Computed values

Calculations on the SiI$_2$ adsorbate on the Co/Si-terminated CoSi(100) facet with optB88-vdW//rev-vdW-DF2 (remark: the same calculation in rev-vdW-DF2 missed its lab check on binding energies; some starts fell apart, so it may be short-lived) yield a G$_{ads}$ (harmonic), 10 Pa, 200 °C of -2.06 eV, a G$_{ads}$ (harmonic), 10 Pa, 300 °C of -1.79 eV and a G$_{ads}$ (harmonic), 10 Pa, 400 °C of -1.52 eV. With r2SCAN+rVV10//rev-vdW-DF2, we obtain for Co(0001) with adsorbed cyclo-CH$_2$CH$_2$CH$_2$CHCH (remark: the same calculation in rev-vdW-DF2 missed its lab check on binding energies) a G$_{ads}$ (harmonic), 10 Pa, 200 °C of -0.06 eV, a G$_{ads}$ (harmonic), 10 Pa, 300 °C of 0.22 eV and a G$_{ads}$ (harmonic), 10 Pa, 400 °C of 0.49 eV. Calculations on CH4 adsorbed on Ru(10-11) with r2SCAN+rVV10//rev-vdW-DF2 (remark: the same calculation in rev-vdW-DF2 missed its lab check on binding energies) yield a G$_{ads}$ (harmonic), 10 Pa, 200 °C of 0.58 eV, a G$_{ads}$ (harmonic), 10 Pa, 300 °C of 0.75 eV and a G$_{ads}$ (harmonic), 10 Pa, 400 °C of 0.91 eV. With RPBE//rev-vdW-DF2, we obtain for MoCp(CO)2(NO) adsorbed on Mo(110) (remark: the same calculation in rev-vdW-DF2 missed its lab check on binding energies; some starts fell apart, so it may be short-lived) a G$_{ads}$ (harmonic), 10 Pa, 200 °C of -1.92 eV, a G$_{ads}$ (harmonic), 10 Pa, 300 °C of -1.57 eV and a G$_{ads}$ (harmonic), 10 Pa, 400 °C of -1.23 eV. With optB88-vdW//rev-vdW-DF2, we obtain for the Ni(CO)$_4$/Ni(111) adsorption system (remark: the same calculation in rev-vdW-DF2 missed its lab check on binding energies; some starts fell apart, so it may be short-lived) a G$_{ads}$ (harmonic), 10 Pa, 200 °C of -1.40 eV, a G$_{ads}$ (harmonic), 10 Pa, 300 °C of -1.14 eV and a G$_{ads}$ (harmonic), 10 Pa, 400 °C of -0.88 eV. With optB88-vdW//rev-vdW-DF2, we obtain for CH3I adsorbed on Si-terminated CoSi2(111) (remark: the same calculation in rev-vdW-DF2 missed its lab check on binding energies) a G$_{ads}$ (harmonic), 10 Pa, 200 °C of 0.71 eV, a G$_{ads}$ (harmonic), 10 Pa, 300 °C of 0.93 eV and a G$_{ads}$ (harmonic), 10 Pa, 400 °C of 1.14 eV. Calculations on TiI3 adsorbed on Si-terminated C54-TiSi2(111) with optB88-vdW//rev-vdW-DF2 (remark: the same calculation in rev-vdW-DF2 missed its lab check on binding energies) yield a G$_{ads}$ (harmonic), 10 Pa, 200 °C of -1.37 eV, a G$_{ads}$ (harmonic), 10 Pa, 300 °C of -1.09 eV and a G$_{ads}$ (harmonic), 10 Pa, 400 °C of -0.81 eV. Calculations on CH3CH2CH3 adsorbed on Al/Rh-terminated RhAl(110) with rev-vdW-DF2 (remark: this method missed its lab check on binding energies) yield a G$_{ads}$ (harmonic), 10 Pa, 200 °C of 0.70 eV, a G$_{ads}$ (harmonic), 10 Pa, 300 °C of 0.92 eV and a G$_{ads}$ (harmonic), 10 Pa, 400 °C of 1.13 eV. With optB88-vdW//rev-vdW-DF2, we obtain for Hdmap adsorbed on Si-terminated NiSi2(111) (Hdmap: 1-dimethylamino-2-propanol) (remark: the same calculation in rev-vdW-DF2 missed its lab check on binding energies) a G$_{ads}$ (harmonic), 10 Pa, 200 °C of 0.26 eV, a G$_{ads}$ (harmonic), 10 Pa, 300 °C of 0.53 eV and a G$_{ads}$ (harmonic), 10 Pa, 400 °C of 0.80 eV. Calculations on the RhI$_3$/Rh(111) adsorption system with optB88-vdW//rev-vdW-DF2 (remark: the same calculation in rev-vdW-DF2 missed its lab check on binding energies) yield a G$_{ads}$ (harmonic), 10 Pa, 200 °C of -4.90 eV, a G$_{ads}$ (harmonic), 10 Pa, 300 °C of -4.61 eV and a G$_{ads}$ (harmonic), 10 Pa, 400 °C of -4.32 eV. Calculations on adsorbed CH$_3$CH(CH$_3$)OH on the Al-terminated γ-TiAl(110) surface with optB88-vdW//rev-vdW-DF2 (remark: the same calculation in rev-vdW-DF2 missed its lab check on binding energies) yield a G$_{ads}$ (harmonic), 10 Pa, 200 °C of 0.33 eV, a G$_{ads}$ (harmonic), 10 Pa, 300 °C of 0.58 eV and a G$_{ads}$ (harmonic), 10 Pa, 400 °C of 0.82 eV. Calculations on the HF adsorbate on the Si/Ti-terminated Ti$_5$Si$_3$(0001) facet with rev-vdW-DF2 (remark: this method missed its lab check on binding energies; the program warned about an electronic state) yield a G$_{ads}$ (harmonic), 10 Pa, 200 °C of 0.45 eV, a G$_{ads}$ (harmonic), 10 Pa, 300 °C of 0.66 eV and a G$_{ads}$ (harmonic), 10 Pa, 400 °C of 0.87 eV. Calculations on Mo(CO)6 adsorbed on Mo/N-terminated β-Mo2N(001) with r2SCAN+rVV10//rev-vdW-DF2 (remark: the same calculation in rev-vdW-DF2 missed its lab check on binding energies) yield a G$_{ads}$ (harmonic), 10 Pa, 200 °C of -2.62 eV, a G$_{ads}$ (harmonic), 10 Pa, 300 °C of -2.29 eV and a G$_{ads}$ (harmonic), 10 Pa, 400 °C of -1.98 eV. With rev-vdW-DF2, we obtain for Ti(CH3)2Cp2 adsorbed on Si-terminated TiSi(210) (axes b < c < a) (remark: this method missed its lab check on binding energies) a G$_{ads}$ (harmonic), 10 Pa, 200 °C of 0.29 eV, a G$_{ads}$ (harmonic), 10 Pa, 300 °C of 0.56 eV and a G$_{ads}$ (harmonic), 10 Pa, 400 °C of 0.84 eV. Calculations on adsorbed PF$_3$ on Si-terminated Mo$_3$Si(110) with r2SCAN+rVV10//rev-vdW-DF2 (remark: the same calculation in rev-vdW-DF2 missed its lab check on binding energies) yield a G$_{ads}$ (harmonic), 10 Pa, 200 °C of -0.40 eV, a G$_{ads}$ (harmonic), 10 Pa, 300 °C of -0.16 eV and a G$_{ads}$ (harmonic), 10 Pa, 400 °C of 0.09 eV. With optB88-vdW//rev-vdW-DF2, we obtain for atomic Br on W(110) (remark: the same calculation in rev-vdW-DF2 missed its lab check on binding energies) a G$_{ads}$ (harmonic), 10 Pa, 200 °C of -2.83 eV, a G$_{ads}$ (harmonic), 10 Pa, 300 °C of -2.62 eV and a G$_{ads}$ (harmonic), 10 Pa, 400 °C of -2.41 eV. Calculations on SiH$_4$* on the Ni-terminated δ-Ni$_2$Si(100) surface (axes b < a < c) with RPBE//rev-vdW-DF2 (remark: the same calculation in rev-vdW-DF2 missed its lab check on binding energies) yield a G$_{ads}$ (harmonic), 10 Pa, 200 °C of 0.02 eV, a G$_{ads}$ (harmonic), 10 Pa, 300 °C of 0.25 eV and a G$_{ads}$ (harmonic), 10 Pa, 400 °C of 0.48 eV. Calculations on WCl$_5$ adsorbate on the silicon-terminated (112) face of tetragonal-phase WSi$_2$ with rev-vdW-DF2 (remark: this method missed its lab check on binding energies) yield a G$_{ads}$ (harmonic), 10 Pa, 200 °C of -1.45 eV, a G$_{ads}$ (harmonic), 10 Pa, 300 °C of -1.17 eV and a G$_{ads}$ (harmonic), 10 Pa, 400 °C of -0.88 eV. With optB88-vdW//rev-vdW-DF2, we obtain for the Ir(CH$_2$CHCH$_2$)$_3$/Ir(111) adsorption system (remark: the same calculation in rev-vdW-DF2 missed its lab check on binding energies) a G$_{ads}$ (harmonic), 10 Pa, 200 °C of -0.07 eV, a G$_{ads}$ (harmonic), 10 Pa, 300 °C of 0.21 eV and a G$_{ads}$ (harmonic), 10 Pa, 400 °C of 0.49 eV. With r2SCAN+rVV10//rev-vdW-DF2, we obtain for Al(CH3)2Cp adsorbed on Al-terminated Al3Ta(110) (remark: the same calculation in rev-vdW-DF2 missed its lab check on binding energies; some starts fell apart, so it may be short-lived) a G$_{ads}$ (harmonic), 10 Pa, 200 °C of -0.17 eV, a G$_{ads}$ (harmonic), 10 Pa, 300 °C of 0.13 eV and a G$_{ads}$ (harmonic), 10 Pa, 400 °C of 0.44 eV. With optB88-vdW//rev-vdW-DF2, we obtain for chd adsorbed on Al-terminated Al3Ti(110) (chd: 1,3-cyclohexadiene) (remark: the same calculation in rev-vdW-DF2 missed its lab check on binding energies) a G$_{ads}$ (harmonic), 10 Pa, 200 °C of 0.42 eV, a G$_{ads}$ (harmonic), 10 Pa, 300 °C of 0.68 eV and a G$_{ads}$ (harmonic), 10 Pa, 400 °C of 0.93 eV. Calculations on cyclo[C(CH2)CHCHCHCH] adsorbed on Sc/Si-terminated ScSi(010) (axes c < a < b) with optB88-vdW//rev-vdW-DF2 (remark: the same calculation in rev-vdW-DF2 missed its lab check on binding energies) yield a G$_{ads}$ (harmonic), 10 Pa, 200 °C of -1.89 eV, a G$_{ads}$ (harmonic), 10 Pa, 300 °C of -1.62 eV and a G$_{ads}$ (harmonic), 10 Pa, 400 °C of -1.35 eV. With RPBE//rev-vdW-DF2, we obtain for SiClI3 adsorbed on Si-terminated tetragonal MoSi2(112) (remark: the same calculation in rev-vdW-DF2 missed its lab check on binding energies; an adsorbate has partly split) a G$_{ads}$ (harmonic), 10 Pa, 200 °C of 0.58 eV, a G$_{ads}$ (harmonic), 10 Pa, 300 °C of 0.83 eV and a G$_{ads}$ (harmonic), 10 Pa, 400 °C of 1.08 eV. With r2SCAN+rVV10//rev-vdW-DF2, we obtain for the Al(C$_2$H$_5$)$_2$Cl adsorbate on the Al/Ir-terminated IrAl(110) facet (remark: the same calculation in rev-vdW-DF2 missed its lab check on binding energies) a G$_{ads}$ (harmonic), 10 Pa, 200 °C of -0.92 eV, a G$_{ads}$ (harmonic), 10 Pa, 300 °C of -0.62 eV and a G$_{ads}$ (harmonic), 10 Pa, 400 °C of -0.32 eV. Calculations on the SiH$_3$Cl/HfSi(210) adsorption system (Si-terminated surface, crystal axes chosen so that b < c < a) with r2SCAN+rVV10//rev-vdW-DF2 (remark: the same calculation in rev-vdW-DF2 missed its lab check on binding energies) yield a G$_{ads}$ (harmonic), 10 Pa, 200 °C of -0.41 eV, a G$_{ads}$ (harmonic), 10 Pa, 300 °C of -0.16 eV and a G$_{ads}$ (harmonic), 10 Pa, 400 °C of 0.10 eV. Calculations on Si3H8 adsorbed on Si-terminated IrSi(011) (axes b < a < c) with optB88-vdW//rev-vdW-DF2 (remark: the same calculation in rev-vdW-DF2 missed its lab check on binding energies; some starts fell apart, so it may be short-lived) yield a G$_{ads}$ (harmonic), 10 Pa, 200 °C of 0.61 eV, a G$_{ads}$ (harmonic), 10 Pa, 300 °C of 0.86 eV and a G$_{ads}$ (harmonic), 10 Pa, 400 °C of 1.11 eV. Calculations on I2 adsorbed on Ni/Si-terminated NiSi(111) with r2SCAN+rVV10//rev-vdW-DF2 (remark: the same calculation in rev-vdW-DF2 missed its lab check on binding energies; some starts fell apart, so it may be short-lived) yield a G$_{ads}$ (harmonic), 10 Pa, 200 °C of 0.09 eV, a G$_{ads}$ (harmonic), 10 Pa, 300 °C of 0.32 eV and a G$_{ads}$ (harmonic), 10 Pa, 400 °C of 0.55 eV. With rev-vdW-DF2, we obtain for NH2CH2CH2NH2 adsorbed on Al/Ni-terminated NiAl(110) (remark: this method missed its lab check on binding energies) a G$_{ads}$ (harmonic), 10 Pa, 200 °C of -0.12 eV, a G$_{ads}$ (harmonic), 10 Pa, 300 °C of 0.16 eV and a G$_{ads}$ (harmonic), 10 Pa, 400 °C of 0.44 eV. Calculations on Al(CH$_3$)ClI(ads) on Al-terminated CuAl$_2$(001), θ phase with RPBE//rev-vdW-DF2 (remark: the same calculation in rev-vdW-DF2 missed its lab check on binding energies) yield a G$_{ads}$ (harmonic), 10 Pa, 200 °C of 0.32 eV, a G$_{ads}$ (harmonic), 10 Pa, 300 °C of 0.59 eV and a G$_{ads}$ (harmonic), 10 Pa, 400 °C of 0.86 eV. Calculations on SiF$_2$* on the Si-terminated RhSi(011) surface (MnP structure type, axes b < a < c) with optB88-vdW//rev-vdW-DF2 (remark: the same calculation in rev-vdW-DF2 missed its lab check on binding energies) yield a G$_{ads}$ (harmonic), 10 Pa, 200 °C of -1.12 eV, a G$_{ads}$ (harmonic), 10 Pa, 300 °C of -0.87 eV and a G$_{ads}$ (harmonic), 10 Pa, 400 °C of -0.62 eV. Calculations on PtI$_2$ on the Si-terminated PtSi(011) surface (axes b < a < c) with rev-vdW-DF2 (remark: this method missed its lab check on binding energies) yield a G$_{ads}$ (harmonic), 10 Pa, 200 °C of -3.21 eV, a G$_{ads}$ (harmonic), 10 Pa, 300 °C of -2.94 eV and a G$_{ads}$ (harmonic), 10 Pa, 400 °C of -2.67 eV.